Simulation summary

Within GGA-PBEsol, Cr5W2 [#139] is found to have a DOS within ~0.2 eV of E_F of 0.726 states/eV per atom.
Sc2PtCu2 [I4/mmm] was studied in DFT-LDA, where its DOS within ~0.2 eV of E_F equals 0.401 states/eV per atom.
Mn2Co3PtNi2 [Pmm2] was studied in DFT-LDA, where its DOS within ~0.2 eV of E_F equals 1.775 states/eV per atom, its spin polarisation in the vicinity of the Fermi level equals 8.21 % and its maximum local spin moment equals 2.744 μ_B.
Within BEEF-vdW, Pt3AuCd4 [#123] (lattice fixed to that of Pt3AuZn4) is found to have a DOS within ~0.2 eV of E_F of 0.229 states/eV per atom.